Computed values

CaSO₄ (No. 216), -1% strain applied along the [111] axis
functional: PBE
lattice constant a: 8.520 Å
density: 1.462 g/cm³
mean distance to the nearest neighbour: 1.603 Å
shortest distance from O to its first shell of neighbours: 1.482 Å
longest distance from O to its first shell of neighbours: 1.483 Å
mean transverse strain: 0.403 %
expt.: unstrained CaSO4 (orthorhombic, Cmcm): density 2.96 g/cm³ (298 K)

SnAg₄Se₂S₂ (No. 113)
functional: PBEsol
density: 6.364 g/cm³
mean distance to the nearest neighbour: 2.538 Å
lattice constant a: 6.080 Å
lattice constant c: 10.90 Å
mean distance from the Sn site to its 4 nearest neighbours: 2.548 Å

1T-HfS2 (P-3m1)
functional: optB88-vdW
bulk modulus: 42 GPa
expt.: bulk modulus 31.9 GPa

NiPtGeSi (No. 31)
functional: revTPSS
remark: doubtful: it includes the strain energy of another functional's geometry
formation energy: -0.52 eV/atom

MgPbGe2N4 (Cm), at 2 GPa
functional: PBE
volume: 14.1 Å³/atom

Co7Ge4 (P-6m2), +1% biaxial strain in the (0001) plane
functional: LDA
density of states within about 0.4 eV of the Fermi level: 1.145 states/eV per atom
spin polarisation near the Fermi level: -23.34 %
largest spin moment on one atom: 0.825 μB
energy relative to the unstrained cell: 3.216 meV/atom
mean in-plane stress, positive in tension: 4.428 GPa

GaAlB2N4 (Cm)
functional: MACE-MPA-0 (machine-learned potential)
lowest optical phonon at the zone centre (negative if imaginary): 179.6 cm⁻¹

CuPbPF (No. 123)
functional: PBE+D3(BJ)
volume: 18.9 Å³/atom